Relaxed structures from a DFT study of interstitial H near the interface of monoclinic ZrO2(001) on amorphous SiO2

They can include metastable forms and reference structures, such as a clean host or a free molecule. Learned potentials proposed many of the starting structures, and made any amorphous part.

A periodic cell (HO178Si39Zr50, charge +1), relaxed in r2SCAN:
268
Lattice="11.5549 0 0 0.1303 11.6515 0 0 0 26.6745" pbc="T T T"
O 0.573 4.118 0.05
O 10.615 1.852 0.106
O 2.924 8.706 0.09
O 8.043 8.917 0.108
O 3.498 11.414 0.069
O 1.204 6.804 0.207
O 6.232 4.187 0.31
O 2.819 2.293 0.5
O 9.769 5.347 0.548
O 0.621 9.385 0.495
O 7.527 0.277 0.613
Zr 5.758 11.487 0.659
O 5.508 7.066 0.771
Zr 3.578 6.821 0.982
Zr 10.11 9.079 0.983
Zr 0.822 2.25 1.237
Zr 7.851 4.522 1.233
Zr 9.216 0.787 1.398
Zr 4.788 3.208 1.383
Zr 2.454 10.179 1.547
Zr 0.166 5.629 1.587
Zr 6.897 8.046 1.665
O 1.23 0.318 1.798
O 8.407 2.713 1.829
O 3.683 4.922 1.78
O 5.944 9.811 1.903
O 10.774 7.424 2.041
O 5.529 1.465 2.374
O 10.226 10.782 2.425
O 7.826 6.213 2.471
O 0.935 3.812 2.559
O 3.335 8.441 2.586
O 8.716 8.727 2.739
O 10.928 1.753 2.767
O 6.372 4.043 2.844
O 1.754 6.321 2.829
O 3.919 11.051 2.791
O 3.558 2.857 3.236
O 10.423 5.154 3.246
O 8.199 0.552 3.288
O 1.265 9.809 3.278
O 5.945 7.635 3.506
Zr 0.237 0 3.684
Zr 7.222 2.31 3.709
Zr 2.67 4.646 3.728
Zr 9.599 7.026 3.735
Zr 4.905 9.426 3.767
Zr 4.025 1.062 4.033
Zr 1.809 8.005 4.14
Zr 8.764 10.391 4.106
Zr 10.963 3.384 4.168
Zr 6.394 5.735 4.176
O 1.976 0.766 4.455
O 4.388 5.406 4.52
O 6.744 10.091 4.503
O 8.953 3.029 4.562
O 11.349 7.586 4.621
O 5.915 1.327 5.062
O 1.321 3.661 5.132
O 8.293 5.975 5.144
O 10.646 10.634 5.091
O 3.686 8.313 5.189
O 11.267 1.472 5.386
O 6.685 3.805 5.429
O 9.058 8.449 5.413
O 4.444 10.804 5.385
O 2.112 6.116 5.455
O 3.632 2.089 5.928
O 1.39 9.071 5.943
O 8.366 11.437 5.943
O 10.59 4.447 5.985
O 6.019 6.667 6.081
Zr 1.624 1.742 6.33
Zr 6.361 11.05 6.333
Zr 8.568 4.081 6.39
Zr 3.983 6.402 6.418
Zr 10.964 8.684 6.388
Zr 10 0.413 6.747
Zr 5.372 2.768 6.739
Zr 0.791 5.102 6.807
Zr 7.775 7.408 6.808
Zr 3.154 9.728 6.771
O 2.2 11.54 7.114
O 9.116 2.276 7.239
O 4.443 4.579 7.21
O 6.818 9.21 7.17
O 11.449 6.919 7.31
O 6.27 1.069 7.704
O 10.982 10.362 7.724
O 1.662 3.396 7.758
O 8.647 5.715 7.812
O 4.047 8.029 7.818
O 0.131 1.282 8.018
O 4.851 10.599 7.988
O 7.104 3.643 8.051
O 2.488 5.961 8.1
O 9.45 8.258 8.09
O 8.869 0.056 8.551
O 4.294 2.437 8.578
O 2.011 9.353 8.55
O 11.209 4.731 8.669
O 6.709 7.084 8.736
Zr 1.123 11.188 8.945
Zr 7.997 1.878 8.972
Zr 3.36 4.238 9.034
Zr 5.737 8.884 9.004
Zr 10.309 6.565 9.116
Zr 4.753 0.605 9.322
Zr 0.163 2.925 9.415
Zr 9.471 9.912 9.413
Zr 7.154 5.248 9.465
Zr 2.545 7.609 9.487
O 2.748 0.21 9.754
O 7.485 9.573 9.831
O 5.155 4.91 9.953
O 0.547 7.145 10.014
O 9.738 2.334 10.054
O 6.63 0.852 10.318
O 11.35 10.23 10.349
O 2.024 3.199 10.358
O 9.01 5.425 10.456
O 4.443 7.807 10.458
O 0.489 1.014 10.608
O 7.415 3.319 10.597
O 5.207 10.306 10.59
O 2.87 5.633 10.699
O 9.797 7.961 10.788
O 4.351 1.651 11.123
O 2.11 8.955 11.167
O 9.02 11.147 11.163
O 11.331 3.922 11.317
Zr 2.362 1.21 11.597
O 6.752 6.224 11.625
Zr 9.277 3.695 11.67
Zr 4.748 5.963 11.719
Zr 0.145 8.297 11.725
Zr 7.124 10.568 11.687
Zr 10.631 0.181 11.831
Zr 6.174 2.24 11.853
Zr 3.874 9.556 11.967
Zr 1.568 4.629 12.091
Zr 8.477 7.106 12.476
O 7.735 8.918 12.515
O 3.058 11.247 12.46
O 5.02 3.875 12.588
O 1.487 6.949 12.605
O 10.776 9.917 12.773
O 2.554 2.903 12.931
O 7.263 0.725 12.968
O 9.694 1.712 12.967
O 7.658 3.144 13.133
O 4.005 7.807 13.095
O 0.628 0.558 13.194
O 9.454 5.036 13.159
O 5.522 10.615 13.157
O 10.602 7.184 13.285
O 3.302 5.464 13.354
H 10.16 9.721 13.489
Si 4.014 3.099 13.631
O 4.784 1.594 13.683
O 0.484 4.865 13.712
Si 2.72 6.952 13.656
Si 8.267 1.775 13.764
Si 10.691 5.674 14.02
Si 5.053 0.05 14.312
O 1.49 9.838 14.288
O 8.17 7.004 14.465
Si 0.799 11.336 14.542
O 3.895 3.546 15.132
O 2.248 7.452 15.127
O 3.934 11.097 15.102
O 10.849 11.077 15.14
O 8.18 1.73 15.382
O 6.134 0.257 15.482
O 10.501 5.447 15.611
Si 1.585 8.852 15.606
O 9.074 9.19 15.619
O 1.518 0.36 15.753
Si 8.336 7.738 15.88
O 11.615 8.75 16.122
Si 10.43 9.869 16.164
Si 6.869 1.402 16.343
Si 2.93 11.191 16.346
O 5.959 2.741 16.549
O 6.884 7.93 16.53
Si 4.572 3.603 16.587
O 2.478 9.662 16.699
O 4.752 5.176 16.885
O 9.18 6.992 17.073
Si 10.386 5.916 17.156
O 3.436 0.318 17.59
O 3.465 2.976 17.574
O 0.227 6.596 17.607
O 10.267 10.473 17.623
O 4.656 7.756 17.723
O 7.207 0.779 17.793
Si 6.158 8.382 17.887
Si 4.251 6.207 18.038
O 6.377 9.974 17.971
O 10.133 4.76 18.302
O 2.675 6.092 18.282
Si 3.063 1.67 18.423
O 1.49 1.621 18.75
Si 7.059 11.177 18.817
Si 1.226 6.465 18.867
Si 10.104 10.734 19.205
O 6.725 7.766 19.288
O 5.058 5.725 19.35
O 8.503 10.817 19.486
O 10.763 0.437 19.573
O 3.982 1.723 19.73
O 1.3 7.859 19.662
Si 10.825 4.45 19.773
O 0.647 5.307 19.836
Si 0.379 1.49 19.931
O 11.187 2.906 20.033
O 10.815 9.527 20.022
O 5.96 11.477 19.96
Si 6.224 6.493 20.155
O 7.468 5.512 20.4
O 1.81 10.261 20.515
Si 0.719 9.049 20.562
Si 4.824 0.806 20.753
O 9.873 4.868 21.014
O 1.177 1.033 21.289
O 3.678 0.023 21.627
O 5.836 1.767 21.553
Si 8.401 5.027 21.628
O 5.555 6.883 21.589
Si 2.203 11.361 21.659
O 5.29 4.261 22.064
O 0.57 8.585 22.111
O 7.8 3.603 22.19
Si 6.288 3.036 22.422
Si 5.109 5.758 22.667
O 8.376 6.186 22.787
O 1.735 10.712 23.094
O 3.609 5.878 23.195
Si 0.778 9.424 23.478
O 6.098 2.502 23.949
O 6.072 5.886 23.965
O 10.902 9.895 24.043
Si 7.482 6.633 24.081
O 7.243 8.211 24.317
O 10.237 0.699 24.399
O 1.734 4.72 24.41
O 11.365 2.995 24.473
O 3.57 1.443 24.634
Si 3.251 5.196 24.629
O 1.378 8.475 24.643
O 8.396 10.485 24.554
O 10.809 5.516 24.818
Si 4.845 2.446 24.948
Si 9.921 10.857 24.869
O 4.173 3.907 25.003
Si 0.358 4.38 25.115
Si 11.213 1.617 25.26
Si 7.392 9.474 25.338
O 8.237 6.059 25.408
O 1.156 1.057 25.712
O 3.481 6.229 25.799
Si 9.796 6.245 25.842
O 6.05 10.255 25.761
Si 2.79 1.09 26.017
O 10.243 7.758 26.072
Si 1.422 8.286 26.242
O 5.28 1.844 26.41
O 10.073 10.856 26.491

A periodic cell (HO178Si39Zr50, net moment 1 μB), relaxed in r2SCAN:
268
Lattice="11.5549 0 0 0.1303 11.6515 0 0 0 26.6745" pbc="T T T"
O 0.556 4.128 0.049
O 10.602 1.859 0.095
O 2.907 8.717 0.093
O 8.026 8.925 0.107
O 3.487 11.421 0.069
O 1.189 6.813 0.201
O 6.211 4.204 0.301
O 2.801 2.3 0.497
O 9.754 5.357 0.548
O 0.605 9.394 0.497
O 7.513 0.277 0.613
Zr 5.741 11.497 0.671
O 5.485 7.071 0.785
Zr 3.554 6.83 0.993
Zr 10.091 9.091 0.984
Zr 0.804 2.26 1.236
Zr 7.829 4.534 1.229
Zr 9.201 0.8 1.395
Zr 4.775 3.221 1.39
Zr 0.152 5.643 1.592
Zr 2.44 10.189 1.557
Zr 6.878 8.056 1.673
O 1.211 0.326 1.786
O 8.384 2.721 1.806
O 3.654 4.925 1.767
O 5.922 9.819 1.899
O 10.753 7.436 2.03
O 5.513 1.469 2.368
O 10.209 10.791 2.41
O 7.811 6.221 2.47
O 0.923 3.82 2.557
O 3.321 8.448 2.59
O 10.907 1.767 2.749
O 8.698 8.738 2.736
O 6.352 4.053 2.833
O 1.741 6.336 2.825
O 3.905 11.062 2.793
O 3.561 2.877 3.248
O 10.421 5.176 3.248
O 8.195 0.57 3.289
O 1.261 9.825 3.292
O 5.937 7.653 3.514
Zr 0.218 0.016 3.681
Zr 7.205 2.324 3.71
Zr 2.652 4.659 3.736
Zr 9.584 7.042 3.74
Zr 4.885 9.437 3.781
Zr 4.009 1.072 4.044
Zr 8.744 10.4 4.108
Zr 10.948 3.394 4.169
Zr 6.382 5.744 4.181
Zr 1.797 8.014 4.159
O 1.957 0.794 4.435
O 8.932 3.071 4.525
O 4.372 5.435 4.5
O 6.72 10.109 4.493
O 11.333 7.612 4.608
O 5.904 1.34 5.055
O 1.31 3.674 5.13
O 8.284 5.991 5.142
O 10.63 10.649 5.068
O 3.675 8.332 5.198
O 11.244 1.487 5.354
O 6.664 3.822 5.414
O 9.039 8.46 5.414
O 4.425 10.817 5.395
O 2.098 6.128 5.451
O 3.618 2.077 5.942
O 8.347 11.417 5.946
O 10.576 4.439 5.989
O 1.38 9.048 5.982
O 6.01 6.661 6.085
Zr 1.601 1.747 6.332
Zr 6.343 11.051 6.345
Zr 8.545 4.099 6.388
Zr 3.971 6.414 6.42
Zr 10.942 8.691 6.399
Zr 9.982 0.437 6.73
Zr 5.357 2.782 6.741
Zr 0.772 5.11 6.818
Zr 7.764 7.413 6.827
Zr 3.136 9.747 6.805
O 2.152 11.535 7.075
O 9.039 2.269 7.162
O 4.404 4.582 7.184
O 6.79 9.207 7.163
O 11.428 6.923 7.295
O 6.246 1.069 7.692
O 10.951 10.377 7.684
O 1.666 3.401 7.756
O 8.634 5.717 7.816
O 4.039 8.019 7.824
O 0.085 1.329 7.968
O 7.074 3.666 8.037
O 4.836 10.597 8.001
O 2.471 5.974 8.101
O 9.441 8.252 8.099
O 8.873 0.1 8.549
O 4.339 2.479 8.598
O 2.061 9.388 8.642
O 11.231 4.764 8.673
O 6.697 7.093 8.749
Zr 7.967 1.908 8.956
Zr 3.342 4.229 9.04
Zr 5.713 8.884 9.023
Zr 1.075 11.226 8.955
Zr 10.313 6.567 9.145
Zr 4.748 0.617 9.334
Zr 0.158 2.92 9.412
Zr 9.453 9.946 9.373
Zr 7.142 5.25 9.483
Zr 2.518 7.577 9.479
O 2.737 0.357 9.643
O 7.468 9.596 9.794
O 9.688 2.484 9.917
O 5.126 4.938 9.937
O 0.537 7.202 9.997
O 6.662 0.847 10.315
O 11.302 10.141 10.271
O 2.028 3.187 10.366
O 8.995 5.415 10.466
O 4.4 7.826 10.497
O 0.379 1.069 10.583
O 7.369 3.325 10.598
O 5.22 10.313 10.613
O 2.842 5.622 10.708
O 9.736 7.907 10.852
H 1.833 9.961 10.978
O 4.364 1.606 11.145
O 9.051 11.062 11.187
O 11.321 3.923 11.32
O 2.092 9.043 11.262
Zr 2.304 1.139 11.549
O 6.724 6.163 11.633
Zr 9.274 3.655 11.655
Zr 4.722 5.928 11.736
Zr 7.163 10.552 11.677
Zr 11.566 8.277 11.839
Zr 6.173 2.206 11.857
Zr 10.85 11.629 11.903
Zr 1.56 4.581 12.101
Zr 4.048 9.535 12.092
O 7.565 8.816 12.449
O 3.143 11.186 12.408
Zr 8.438 7.062 12.486
O 5.003 3.847 12.585
O 1.485 6.979 12.609
O 11.058 9.905 12.796
O 9.711 1.654 12.914
O 2.54 2.857 12.925
O 7.268 0.679 12.975
O 7.671 3.092 13.123
O 4.024 7.734 13.136
O 0.733 0.599 13.216
O 9.428 4.973 13.175
O 5.571 10.571 13.229
O 10.555 7.117 13.333
O 3.257 5.426 13.362
Si 3.996 3.052 13.616
O 4.789 1.56 13.698
Si 8.306 1.724 13.735
O 0.478 4.848 13.727
Si 2.698 6.923 13.675
Si 10.659 5.607 14.037
Si 5.075 0.039 14.35
O 1.598 9.868 14.343
O 8.147 6.995 14.484
Si 0.854 11.346 14.545
O 3.909 3.52 15.119
O 3.97 11.069 15.149
O 10.897 11.11 15.136
O 2.258 7.44 15.152
O 8.22 1.705 15.363
O 6.157 0.26 15.51
O 10.471 5.373 15.631
Si 1.607 8.852 15.625
O 9.058 9.201 15.637
O 1.554 0.367 15.785
Si 8.344 7.745 15.884
O 11.619 8.743 16.083
Si 10.443 9.877 16.101
Si 6.913 1.416 16.332
Si 2.942 11.171 16.379
O 6.007 2.763 16.528
Si 4.602 3.598 16.561
O 6.894 7.925 16.552
O 2.48 9.646 16.755
O 4.755 5.177 16.862
O 9.195 6.99 17.07
Si 10.381 5.896 17.157
O 3.451 0.297 17.63
O 3.517 2.961 17.567
O 0.236 6.564 17.593
O 10.299 10.464 17.584
O 4.662 7.756 17.729
O 7.233 0.8 17.794
Si 6.162 8.391 17.894
Si 4.262 6.202 18.024
O 6.38 9.985 17.974
O 10.122 4.759 18.325
O 2.688 6.08 18.289
Si 3.09 1.672 18.425
O 1.514 1.662 18.749
Si 7.082 11.189 18.804
Si 1.231 6.45 18.857
Si 10.131 10.732 19.155
O 5.081 5.713 19.329
O 6.72 7.781 19.304
O 10.791 0.437 19.532
O 8.531 10.818 19.456
O 3.998 1.734 19.743
O 1.298 7.845 19.652
Si 10.826 4.446 19.786
O 0.652 5.299 19.839
Si 0.395 1.494 19.915
O 11.187 2.901 20.048
O 10.833 9.535 20
O 5.994 11.495 19.959
Si 6.224 6.495 20.15
O 7.475 5.523 20.407
Si 0.728 9.044 20.546
O 1.831 10.245 20.505
Si 4.842 0.807 20.752
O 9.877 4.866 21.033
O 1.191 1.02 21.27
O 3.694 0.011 21.616
O 5.843 1.764 21.572
Si 8.402 5.038 21.639
O 5.537 6.878 21.578
Si 2.217 11.351 21.645
O 5.279 4.26 22.062
O 0.57 8.588 22.099
O 7.793 3.617 22.203
Si 6.282 3.043 22.433
Si 5.096 5.758 22.662
O 8.372 6.2 22.793
O 1.742 10.709 23.08
O 3.598 5.884 23.193
Si 0.773 9.429 23.466
O 6.088 2.52 23.962
O 6.064 5.889 23.955
O 10.895 9.91 24.019
Si 7.47 6.644 24.084
O 7.222 8.22 24.319
O 10.225 0.708 24.388
O 1.717 4.745 24.412
O 11.362 3.002 24.468
O 8.387 10.485 24.544
O 3.56 1.453 24.636
Si 3.236 5.214 24.633
O 1.364 8.487 24.642
O 10.787 5.519 24.816
Si 9.913 10.863 24.858
Si 4.83 2.46 24.956
O 4.152 3.919 24.999
Si 0.343 4.391 25.116
Si 11.204 1.622 25.253
Si 7.377 9.486 25.341
O 8.22 6.068 25.41
O 1.145 1.056 25.698
O 3.472 6.249 25.797
Si 9.781 6.255 25.844
O 6.038 10.273 25.757
Si 2.777 1.096 26.018
O 10.227 7.771 26.06
Si 1.407 8.298 26.244
O 5.265 1.858 26.415
O 10.065 10.861 26.477

A periodic cell (HO178Si39Zr50, net moment 1 μB), relaxed in r2SCAN:
268
Lattice="11.5549 0 0 0.1303 11.6515 0 0 0 26.6745" pbc="T T T"
O 0.562 4.112 0.042
O 10.61 1.841 0.093
O 2.91 8.702 0.086
O 8.03 8.907 0.098
O 3.491 11.409 0.056
O 1.189 6.798 0.198
O 6.222 4.188 0.299
O 2.805 2.288 0.487
O 9.759 5.344 0.535
O 0.607 9.381 0.489
O 7.516 0.261 0.609
Zr 5.744 11.48 0.666
O 5.485 7.058 0.771
Zr 3.555 6.815 0.989
Zr 10.094 9.075 0.98
Zr 0.811 2.244 1.233
Zr 7.839 4.516 1.227
Zr 9.203 0.783 1.393
Zr 4.781 3.206 1.387
Zr 2.44 10.176 1.544
Zr 0.151 5.623 1.585
Zr 6.88 8.035 1.662
O 1.217 0.315 1.783
O 8.391 2.704 1.807
O 3.664 4.911 1.764
O 5.926 9.8 1.889
O 10.756 7.419 2.026
O 5.515 1.454 2.366
O 10.209 10.774 2.406
O 7.811 6.204 2.462
O 0.919 3.805 2.55
O 3.32 8.434 2.577
O 8.699 8.72 2.728
O 10.912 1.747 2.754
O 6.354 4.033 2.831
O 1.745 6.315 2.811
O 3.908 11.046 2.777
O 3.548 2.853 3.232
O 10.413 5.153 3.236
O 8.193 0.552 3.283
O 1.25 9.806 3.263
O 5.933 7.632 3.501
Zr 7.204 2.305 3.709
Zr 2.65 4.64 3.729
Zr 9.582 7.023 3.733
Zr 0.349 11.647 3.68
Zr 4.887 9.421 3.765
Zr 4.005 1.054 4.035
Zr 1.792 8 4.137
Zr 8.742 10.383 4.102
Zr 10.943 3.377 4.167
Zr 6.375 5.726 4.176
O 1.956 0.759 4.442
O 8.93 3.045 4.53
O 4.368 5.407 4.5
O 6.72 10.094 4.482
O 11.332 7.579 4.605
O 5.898 1.321 5.051
O 1.304 3.659 5.118
O 8.279 5.971 5.135
O 10.625 10.635 5.068
O 3.669 8.311 5.178
O 11.247 1.469 5.372
O 6.66 3.799 5.412
O 2.093 6.114 5.439
O 9.042 8.441 5.402
O 4.423 10.802 5.373
O 3.611 2.076 5.923
O 1.368 9.072 5.92
O 8.342 11.406 5.94
O 10.569 4.427 5.983
O 6.002 6.646 6.074
Zr 1.6 1.736 6.333
Zr 6.334 11.044 6.332
Zr 8.54 4.076 6.39
Zr 3.961 6.397 6.416
Zr 10.945 8.676 6.388
Zr 9.975 0.405 6.742
Zr 5.35 2.763 6.741
Zr 0.767 5.1 6.81
Zr 7.765 7.389 6.81
Zr 3.128 9.723 6.771
O 6.786 9.192 7.137
O 2.189 11.542 7.111
O 9.049 2.249 7.173
O 4.406 4.566 7.188
O 11.43 6.917 7.299
O 6.233 1.054 7.688
O 1.631 3.385 7.736
O 10.953 10.353 7.691
O 8.627 5.696 7.808
O 4.025 8.019 7.8
O 0.101 1.268 8.001
O 7.064 3.641 8.032
O 4.825 10.591 7.981
O 2.458 5.952 8.083
O 9.427 8.242 8.079
O 1.977 9.34 8.517
O 8.859 0.063 8.553
O 4.284 2.435 8.588
O 11.213 4.741 8.671
O 6.694 7.078 8.72
Zr 7.95 1.875 8.947
Zr 3.331 4.243 9.03
Zr 5.725 8.874 8.977
Zr 1.101 11.185 8.958
Zr 10.302 6.569 9.146
Zr 4.699 0.598 9.339
Zr 0.115 2.905 9.405
Zr 9.452 9.901 9.401
Zr 7.132 5.243 9.484
Zr 2.485 7.603 9.484
O 2.716 0.196 9.778
O 7.454 9.596 9.786
O 9.679 2.422 9.911
O 5.114 4.909 9.929
O 0.522 7.156 10.014
O 6.609 0.834 10.307
O 2.053 3.121 10.309
O 11.333 10.186 10.281
O 4.437 7.795 10.441
O 8.996 5.435 10.465
O 0.424 0.976 10.613
O 7.376 3.308 10.583
O 5.197 10.296 10.572
O 2.817 5.608 10.729
O 9.732 7.99 10.791
O 2.158 8.953 11.109
O 4.328 1.604 11.173
O 9.03 11.048 11.202
O 11.287 3.826 11.299
Zr 2.262 1.336 11.599
O 6.719 6.165 11.581
Zr 9.275 3.644 11.652
Zr 4.707 5.936 11.725
Zr 7.115 10.545 11.68
Zr 6.165 2.21 11.84
Zr 0.094 8.369 11.788
Zr 10.677 0.002 11.928
Zr 3.933 9.432 11.889
Zr 1.586 4.429 12.114
Zr 8.44 7.08 12.438
O 7.528 8.823 12.449
O 2.938 11.154 12.464
O 5.031 3.905 12.583
O 11.075 9.954 12.816
O 9.675 1.658 12.924
O 1.443 7.307 12.87
O 7.249 0.66 12.967
O 2.651 2.855 13.052
O 7.631 3.084 13.127
O 4.095 7.772 13.079
O 9.409 4.96 13.163
O 10.498 7.131 13.223
O 5.439 10.628 13.167
H 2.427 10.836 13.236
O 0.651 0.694 13.317
O 3.226 5.513 13.357
O 0.471 4.916 13.643
O 4.906 1.643 13.728
Si 8.265 1.718 13.735
Si 4.11 3.115 13.682
Si 2.748 7.025 13.721
Si 10.646 5.65 13.97
Si 5.069 0.077 14.33
O 8.111 6.973 14.443
O 1.572 10.062 14.422
Si 0.734 11.501 14.682
O 3.856 11.326 15.104
O 4.011 3.63 15.162
O 2.465 7.619 15.223
O 10.802 11.149 15.232
O 8.189 1.685 15.36
O 6.139 0.209 15.525
O 10.5 5.415 15.573
O 9.089 9.129 15.602
Si 1.676 8.969 15.657
O 1.444 0.501 15.923
Si 8.316 7.703 15.85
O 0.13 8.786 16.08
Si 10.428 9.834 16.13
Si 6.9 1.377 16.342
Si 2.908 11.338 16.405
O 6.879 7.936 16.533
O 6.015 2.734 16.582
Si 4.667 3.652 16.623
O 2.513 9.799 16.785
O 4.858 5.223 16.936
O 9.142 6.927 17.044
Si 10.368 5.878 17.114
O 3.485 0.427 17.637
O 3.538 3.071 17.617
O 0.196 6.583 17.578
O 10.229 10.336 17.634
O 7.258 0.775 17.797
O 4.662 7.794 17.758
Si 6.18 8.388 17.9
O 6.426 9.974 18.005
Si 4.253 6.244 18.052
O 2.666 6.11 18.226
O 10.132 4.719 18.267
Si 3.114 1.776 18.467
O 1.537 1.746 18.777
Si 1.21 6.451 18.823
Si 7.096 11.192 18.833
Si 10.126 10.718 19.187
O 6.739 7.751 19.299
O 4.992 5.77 19.408
O 10.831 0.424 19.451
O 8.536 10.855 19.525
O 1.268 7.835 19.639
Si 10.816 4.432 19.744
O 4.018 1.806 19.787
O 0.651 5.272 19.786
Si 0.392 1.5 19.903
O 5.973 11.514 19.95
O 11.147 2.887 20.051
O 10.827 9.551 20.068
Si 6.21 6.497 20.172
O 7.437 5.483 20.393
O 1.843 10.224 20.505
Si 0.731 9.03 20.559
Si 4.842 0.827 20.766
O 9.863 4.888 20.977
O 1.167 1 21.26
O 3.682 0.024 21.606
O 5.861 1.747 21.605
Si 8.396 5.028 21.613
O 5.578 6.89 21.622
Si 2.211 11.342 21.638
O 5.302 4.255 22.071
O 0.598 8.558 22.107
O 7.816 3.602 22.197
Si 6.305 3.038 22.446
Si 5.114 5.75 22.68
O 8.365 6.192 22.767
O 1.741 10.701 23.076
O 3.61 5.869 23.193
Si 0.781 9.415 23.467
O 6.114 2.525 23.979
O 6.074 5.871 23.978
O 10.899 9.893 24.012
Si 7.479 6.634 24.071
O 7.229 8.21 24.305
O 10.232 0.691 24.384
O 1.727 4.715 24.4
O 11.359 2.989 24.464
O 8.392 10.473 24.538
O 3.577 1.444 24.629
Si 3.241 5.196 24.63
O 1.372 8.474 24.64
O 10.804 5.511 24.807
Si 9.918 10.847 24.852
Si 4.845 2.451 24.959
O 4.162 3.907 25.004
Si 0.35 4.374 25.109
Si 11.209 1.607 25.248
Si 7.382 9.472 25.332
O 8.24 6.059 25.39
O 1.153 1.045 25.685
O 6.043 10.259 25.75
O 3.465 6.234 25.793
Si 9.794 6.245 25.833
Si 2.784 1.085 26.006
O 10.238 7.76 26.054
Si 1.409 8.281 26.24
O 5.273 1.843 26.416
O 10.068 10.845 26.472
